Calculated properties

CCSD(T)//ωB97X-D3(BJ) gives the gas-phase reaction Pt(CH$_2$CHCH$_2$)$_2$ + HI → Pt(CH$_2$CHCH$_2$)I + CH$_3$CHCH$_2$ (remark: the same calculation in ωB97M-V missed its lab check on activation energies; its basis overbinds saddles with such heavy atoms, so the barrier is probably too low) a TS enthalpy at 298 K relative to separated reactants (singlet pathway, step 2 of 2) of -6.3 kJ/mol. PW6B95-D3(BJ)//ωB97X-D3(BJ) predicts that the gas-phase ligand exchange RhCl(CO)2 + GeH4 → RhH(CO)2 + GeH3Cl (remark: not checked against measurements) has a TS enthalpy at 298 K relative to separated reactants (singlet pathway, step 2 of 2) of -31.4 kJ/mol. PW6B95-D3(BJ)//ωB97X-D3(BJ) predicts that the gas-phase reaction PtF$_6$ + CH$_3$SH → Pt(CH$_3$S)F$_5$ + HF (remark: the same calculation in ωB97M-V missed its lab check on activation energies; one step's saddle wasn't found in DFT; strong spin-orbit coupling is left out) has a ΔH$_{TS}$ (T = 298 K, triplet, step 2/2, rel. to separated reactants) of -190.8 kJ/mol. PW6B95-D3(BJ)//ωB97X-D3(BJ) predicts that Co(CH$_2$CHCH$_2$)(CO)$_3$ + SiCl$_4$ → CoCl(CO)$_3$ + SiCl$_3$CH$_2$CHCH$_2$ (gas-phase ligand exchange) (remark: not checked against measurements) has a ΔH$_{TS}$ (T = 298 K, triplet, step 1/2, rel. to separated reactants) of 125.1 kJ/mol.